DFT results

- WMn2B4 (space group Immm, orthorhombic): GGA-PBE density of states within about 0.2 eV of the Fermi energy 0.324 states/eV per atom, spin polarization P close to the Fermi level -36.68 %, max. atomic spin moment m_s 1.669 μ_B